Calculated properties

crystal	symmetry	case	method	result
KNaPdC$_{2}$	P$\bar{3}$m1	-	r2SCAN+rVV10	average volume per atom 21 Å³/atom
Fe$_{2}$CoPdN	P4/mmm	double counting: fixed, kelvin: 600	PBEsol+DMFT at 600 K with a fixed double counting, paramagnetic	E$_{g}$ (DMFT, paramagnetic) 0.0 eV; max. long-lived local moment m$_{z}$ (DMFT, PM phase) 2.3 μB; largest DMFT instantaneous local moment m$_{inst}$ along the spin quantisation axis 2.66 μB
BaSrFe$_{2}$O$_{5}$	I222	-	r2SCAN+rVV10	maximum atomic magnetic moment μ$_{max}$ 3.51 μB; magnetic polarization J 0.00 T; E(lowest non-FM order) − E(FM) -338.4 meV per magnetic atom
ordered TlBr$_{0.5}$Cl$_{0.5}$	R$\bar{3}$m	-	DD-RSH-CAM with spin-orbit coupling	calculated band gap E$_{g}$ 3.3 eV